First-principles data

the gas-phase formation of Sn(CH3O)4 and CH4 from Sn(CH3O)3(CH3) and CH3OH by protonolysis was studied in ωB97M-V//ωB97X-D3(BJ), where its Eckart tunneling factor at the highest transition state (100 °C) equals 5.6, its Eckart tunneling factor at the highest transition state (200 °C) equals 2.6, its Eckart tunneling factor at the highest transition state (300 °C) equals 1.9 and its Eckart tunneling factor at the highest transition state (400 °C) equals 1.5.
A surface Mo atom (bonded to 10 Mo, and to 2 C of the adsorbate; 0.1 Å above the adsorbate-free surface's top heavy atom) beside intact adsorbed RuCp2 on clean Mo(110) (surface concentration Γ = 0.89 nm⁻²) was studied in r2SCAN ΔSCF on r2SCAN+rVV10 geometries (remark: its lab check passed, but had no case like this; partly dissociated, with a bond stretched by over 18%), where its core-level Mo 3d5/2 binding energy (from the Fermi level, calibrated to one measured line) equals 227.83 eV, its core-level Mo 3d5/2 binding-energy shift (relative to the substrate's own line) equals -0.07 eV, its initial-state part of the Mo 3d5/2 shift (relative to the substrate's own line) equals 0.02 eV and its final-state (screening) part of the Mo 3d5/2 shift (relative to the substrate's own line) equals -0.09 eV.
Zn-for-Ti substitution in amorphous Ti38B25N37 (sample mean, one value per site) was studied in r²SCAN (remark: not checked against measurements; a learned potential made the glass), where its substitution energy (against bulk Zn and bulk Ti) equals 3.03 eV.
Germanium at the silicon position next to carbon at the silicon position in alpha-quartz SiO2 (N↑ − N↓ equivalent to 0 μB at q = 0 and 1 μB at q = -1) was studied in r²SCAN (remark: one charge is never the lowest (negative U); this method missed its lab check), where its transition level above valence band (0/-1) equals 5.68 eV and its transition level below conduction band (0/-1) equals 0.93 eV.